freestanding (101)-oriented Hf0.5Zr0.5O2 thin film 8 cation layers thick, cut from the ferroelectric orthorhombic Pca2_1 phase, spontaneous polarization along c, Hf/Zr/Hf/Zr plane sequence, 1 OH⁻/37 Å² added to the + face, 1 H⁺/37 Å² to the − face by r2SCAN+rVV10 (remark: not checked against measurements) -> mean cation Bader charge in cation layer 1 (counted from the polarization's positive face) 2.61 e, mean cation Bader charge in cation layer 2 (counted from the polarization's positive face) 2.65 e, mean cation Bader charge in cation layer 3 (counted from the polarization's positive face) 2.67 e, mean cation Bader charge in cation layer 4 (counted from the polarization's positive face) 2.67 e, mean cation Bader charge in cation layer 5 (counted from the polarization's positive face) 2.67 e, mean cation Bader charge in cation layer 6 (counted from the polarization's positive face) 2.67 e
freestanding (001)-oriented HfO2 thin film 2 cation layers thick, cut from the ferroelectric orthorhombic Pca2_1 phase, c as polar axis, positive polar surface functionalized with OH⁻ and negative one with H⁺, areal density 1 per 26 Å² each by r2SCAN+rVV10 (remark: not checked against measurements) -> mean cation Bader charge in cation layer 1 (counted from the polarization's positive face) 2.62 e, mean cation Bader charge in cation layer 2 (counted from the polarization's positive face) 2.62 e
a free-standing (010) film of 6 cation layers cut from monoclinic (P21/c) ZrO2, with 2 × (O added as a peroxide) on each face per 27 Å² cell by r2SCAN+rVV10 (remark: not checked against measurements) -> mean cation Bader charge in cation layer 1 (counted from the surface, mean of both faces) 2.64 e, mean cation Bader charge in cation layer 2 (counted from the surface, mean of both faces) 2.67 e, mean cation Bader charge in cation layer 3 (counted from the surface, mean of both faces) 2.67 e